| Compound | Space group | Case | Theory | Remark | Result |
|---|---|---|---|---|---|
| AsTe2 | P-3m1 | - | HSE06 | doubtful | Fermi-surface average of v_F 10.41 10⁵ m/s |
| V2W7 | P-3m1, trigonal | (10-10) surface plane, 11.4 Å slab | PET-MAD-S 1.6 (machine-learned potential) | - | surface energy σ 3.74 J m⁻² |
| Ti4Nb3Pd | Pmmm, orthorhombic | V(Pd)^0, 32 atoms per supercell, pure elements as reference | PBEsol | - | ΔE_f 3.17 eV |
| AgRhSnS4 | Imma, orthorhombic | S(Rh)^0, 28 atoms per supercell, pure elements as reference | r²SCAN | - | ΔE_f 4.33 eV |
| Sr2Cu | C2/m, monoclinic | - | r2SCAN+D3(BJ)-ATM | - | E_form -0.02 eV/atom |
| Sc4Tl3InSe8 | R-3m, rhombohedral | - | PBEsol | - | arithmetic mean of the Voigt and Reuss shear moduli 28.77 GPa; modulus of elasticity (Hill average) 72.27 GPa; C11 85.91 GPa; C12 24.83 GPa; C13 32.80 GPa; C33 92.38 GPa |
| Ni2AuIn | I-4m2, tetragonal | (100) surface plane, 7.6 Å slab | MACE-MPA-0 (machine-learned potential) | - | surface energy σ 1.35 J m⁻² |
| YClBr2 | C2/m, monoclinic | 2D sheet, 1-layer-thick film | LDA | - | VBM depth below vacuum 7.89 eV |